## Nb2O5 (Pmmn)
SOGGA results
remark: doubtful: it includes the strain energy of another functional's geometry
E_form: -2.68 eV/atom
measured: Nb2O5 (high-temperature form, P2/m): formation enthalpy = -454 kcal/mol (298 K)